We ran r2SCAN+rVV10 on Nb3Ru (Pm-3n) (+1% uniaxial strain along [111], other dimensions held) and found that its theoretical band-gap energy is 0.0 eV.

When Tl2MgFCl3 (Immm) is calculated with vdW-DF2, the theoretical band-gap energy is 2.6 eV.

When Sc2SSe2 (Immm) is calculated with r²SCAN, the theoretical band-gap energy is 0.8 eV.

We ran PBEsol on RbTlIn2Cl4 (P2/m) and found that its theoretical band-gap energy is 1.9 eV.